MACE-MPA-0 (machine-learned potential) predicts that Ga2InBNP3 (P1, no. 1) has an average volume per atom of 16.9 Å3/atom. SevenNet-0 (machine-learned potential) predicts that RuNb3Ta2 (Cmmm, no. 65) has an average volume per atom of 17.6 Å3/atom.